Calculated properties

r²SCAN predicts that InAs (F-43m) (in shear on (001) along [100], other stresses relaxed) has a volume change (at 21% shear strain) of -0.2 %, a volume change (at 24.5% shear strain) of -0.4 %, a volume change (at 28% shear strain) of -0.9 %, a volume change (at 29.8% shear strain) of -1.3 % and a volume change (at 30.6% shear strain) of -1.6 %. r²SCAN predicts that CdTe (F-43m) (in compression along [100], other stresses relaxed) (remark: past the first instability in r2SCAN) has a volume change (at 30% compressive strain) of -10.9 %. r²SCAN predicts that a periodically ordered alloy containing 1 B_In per 8 In lattice sites in InP (indium phosphide) (F-43m, #216) (cell formula In7BP8, SG F-43m, charge 0, shear plane (111), shear direction [11-2], other σij = 0) has a volume change (at 21% shear strain) of -1.4 %, a volume change (at 24.5% shear strain) of -1.9 %, a volume change (at 28% shear strain) of -2.6 % and a volume change (at 29.8% shear strain) of -2.9 %. r²SCAN gives SiC (F-43m, #216) (under [210] uniaxial tensile stress) a volume change (at 30% tensile strain) of 16.9 %, a volume change (at 32.5% tensile strain) of 17.6 % and a volume change (at 35% tensile strain) of 18.4 %. r²SCAN gives CoSi (cobalt silicide) (P2_13, #198) (B20 structure, tensile strain along [100] with all other stress components zero) a volume change (at 1% tensile strain) of 0.5 %, a volume change (at 2.5% tensile strain) of 1.1 %, a volume change (at 5% tensile strain) of 2.4 %, a volume change (at 7.5% tensile strain) of 3.6 %, a volume change (at 10% tensile strain) of 4.9 % and a volume change (at 12.5% tensile strain) of 6.3 %. r²SCAN predicts that a periodically ordered alloy containing 1 O_Ge per 16 Ge lattice sites in Ge (Fd-3m, #227) (Ge15O, Imm2, net charge 0, shear plane (111), shear direction [11-2], other σij = 0) (remark: the cell distorts with no load, and only one orientation of that was followed) has a volume change (at 21% shear strain) of -0.4 %, a volume change (at 24.5% shear strain) of -0.6 %, a volume change (at 28% shear strain) of -1.3 % and a volume change (at 31.5% shear strain) of -2.3 %. r²SCAN predicts that a periodically ordered alloy containing 1 Zn_W per 16 W lattice sites in W (Im-3m, #229) (neutral W15Zn supercell, space group Pm-3m, uniaxial tension along [100], transverse stresses relaxed) has a volume change (at 15% tensile strain) of 4.2 %, a volume change (at 16.2% tensile strain) of 4.3 % and a volume change (at 17.5% tensile strain) of 4.1 %. r²SCAN predicts that TaSi2 (tantalum silicide) (P6_222, #180) (C40-type, sheared along [-12-10] on the (0001) plane, remaining stresses relaxed to zero) has a volume change (at 24.5% shear strain) of 2.3 %.